First-principles data

gamma-GaSe, Va_Se^0 (site 2 of 2), 52-atom host supercell, Se-rich regime / MACE-MPA-0+D3(BJ) (machine-learned potential) / E_f 2.64 eV
ZrTiN2 (space group P4/mmm), neutral N vacancy (next to 4 Ti and 2 Zr), 32-atom cell, from the pure elements / GGA-PBE / E_f 2.51 eV
Ga3Sb2As (space group Imm2), F_i^0, 30-atom simulation cell, with respect to the elemental phases / r²SCAN / E_f -1.99 eV
GaAlN2 (space group P3m1), Va_Al^0 (site 2 of 3), 48-atom simulation cell, with respect to the elemental phases / GGA-PBEsol / E_f 9.13 eV
NaAg2SbS4 (space group I-42m), Va_Na^0, 32-atom simulation cell, with respect to the elemental phases / PET-OMat-S+D3(BJ) (machine-learned potential) (remark: doubtful: it relaxed to a cell whose proportions differ from the given one's by over 8%) / E_f 2.82 eV
ScTaO4 (space group I41md), neutral Ta-on-Sc antisite, 36-atom cell, from the pure elements / GGA-PBE / E_f 3.95 eV
Si3GeSn2 (space group P3m1), Si_Ge^0, 24-atom simulation cell, with respect to the elemental phases / GGA-PBE / E_f 0.08 eV
SbIn2As3 (space group P-6m2), In_Sb^0, 24-atom simulation cell, with respect to the elemental phases / WC (remark: doubtful: it includes the strain energy of another functional's geometry) / E_f -0.41 eV